a Si dangling bond (backed by three O) with added H near the interface of nitrided SiO2 on Si0.75Ge0.25(110) strained to Si, 6.1 Å into the amorphous SiO2 from interface 1 by HISS (remark: one site in one model; shallow levels aren't counted; a lower structure may be missing) → stable charge across the gap of Si0.75Ge0.25 0.00 e
an O vacancy near the interface of HfO2/SiO2 on Si0.75Ge0.25(001) strained to Si, 0.1 Å into the amorphous SiO2 from interface 1, the upper (001) face of Si0.75Ge0.25 against SiO2 by HSE (remark: one site in one model; shallow levels aren't counted) → stable charge across the gap of Si0.75Ge0.25 0.00 e